DFT (PBE) run on CoMoS2Se2 in Cm finished: DOS near EF (about ±0.2 eV) = 0.694 states/eV per atom
DFT-LDA run on orthorhombic lanthanum orthoantimonate in Cmc2_1 finished: electron band mass = 0.55 m_0
MACE-MPA-0 (machine-learned potential) run on tetragonal Li2Ag3 in I4/mmm, under biaxial strain of +2.4% in the (001) plane finished: volume per atom = 16.9 Å3/atom
DFT-LDA run on Sr2TiRuO6 in P4/mmm, +1.5% biaxial strain in the (001) plane, other dimensions held finished: DOS near EF (about ±0.2 eV) = 0.375 states/eV per atom
DFT (PBEsol) run on orthorhombic HfSnSe4 in Cmmm (remark: doubtful: it includes the strain energy of another functional's geometry) finished: heat of formation = -0.65 eV atom⁻¹
HSE06@PBE run on tetragonal Ge5SiN8 in I-4, under biaxial strain of +1% in the (001) plane finished: computed min. direct gap = 3.518 eV
DFT (PBE) run on trigonal Ta2NbCN2 in P3m1 finished: DOS near EF (about ±0.2 eV) = 0.397 states/eV per atom
PET-MAD-S 1.6+D3(BJ) (machine-learned potential) run on trigonal HfZrS2Se2 in P3m1, under biaxial strain of +1.2% in the (0001) plane finished: E_strained − E_unstrained = 2.836 meV atom⁻¹, mean in-plane normal stress in the tension-positive convention = 1.637 GPa
DFT (PBE) run on orthorhombic MgCuF4 in Cmmm finished: volume per atom = 11.6 Å3/atom
CHGNet 0.3.0 (machine-learned potential) run on trigonal SnSi2 in P3m1 (remark: doubtful: it relaxed to a cell whose proportions differ from the given one's by over 8%) finished: volume per atom = 25.0 Å3/atom
DFT (r2SCAN) run on trigonal Zr6CO in P312 finished: volume per atom = 18.6 Å3/atom
DFT-LDA run on 1T-NiTe2 in P-3m1, -2% biaxial strain in the (0001) plane (remark: doubtful: the average over energy may be far from the value at the Fermi level itself, and can even change the other way) finished: DOS near EF (about ±0.2 eV) = 0.554 states/eV per atom